1. La3 N6 V2(101) surface [#139], 11.4 Å film: GGA-PBEsol γ_surf 1.32 J/m²
2. In2AlF6 [C2/m], (010) surface, 7.2 Å film: HSE (remark: doubtful: it includes the strain energy of another functional's geometry) γ_surf 0.17 J/m²
3. silver sulfide (Ag2S) [#19], (100) surface, 8.8 Å film: rMS-RPBEl (remark: doubtful: it includes the strain energy of another functional's geometry) γ_surf -0.18 J/m²
4. ordered In0.5Al0.5As(11-20) surface [#156], 4.1 Å film: GGA-PBEsol γ_surf 0.52 J/m²